Computed values

## ordered ZrCu2Si1.5Ge0.5 (Amm2, no. 38)
DFT (r2SCAN) results
enthalpy of formation: -0.46 eV atom⁻¹

## Au2B (P6_3/mmc, no. 194)
AM05 results
enthalpy of formation: 0.46 eV atom⁻¹

## TaTiRu3 (Cmcm)
DFT (r2SCAN) results
enthalpy of formation: -0.44 eV atom⁻¹

## Sc3Ir3Rh3AlGa2 (Imm2, no. 44)
DFT-PBEsol results
enthalpy of formation: -0.94 eV atom⁻¹

## Co5Al4Ge (P4/mmm, no. 123)
MACE-MPA-0 (machine-learned potential) results
enthalpy of formation: -0.50 eV atom⁻¹

## MnCuF6 (R-3)
r2SCAN+rVV10 results
remark: not the ground state; doubtful: it includes the strain energy of another functional's geometry
enthalpy of formation: -2.38 eV atom⁻¹

## ordered MgSe0.25Te0.75 (Pm, no. 6)
PBEsol+D3 results
enthalpy of formation: -0.90 eV atom⁻¹

## Cd4Bi6O13 (Amm2, no. 38)
DFT (r2SCAN) results
enthalpy of formation: -1.24 eV atom⁻¹